Ca3Ga2O12Si3 [Ia-3d, #230] by DD-r²SCANH with spin-orbit coupling => calculated energy gap 8.21 eV